{"formula": "TiSi2", "sg": "Fddd, No. 70", "case": "(131)-oriented surface, outer planes as cut: TiSi2/TiSi/Si/TiSi2 at depths of 0.0/1.7/1.8/2.3 Å, axes: 4.8 × 8.3 × 8.5 Å", "xc": "RPBE//rev-vdW-DF2", "remark": "not checked against measurements; the surface reconstructs far from this termination", "E_surf [J/m2]": 1.89}